Computed values

r²SCAN gives monoclinic AgGa3AsPSe2 (Pm, no. 6) (2/2 superlattice) (remark: doubtful) a directionally averaged hole effective mass (harmonic mean) of 0.223 m₀.
GLLB-SC predicts that tetragonal Sr3MgSe2S2 (P4mm, no. 99) (2/2 superlattice) has a directionally averaged hole effective mass (harmonic mean) of 0.614 m₀.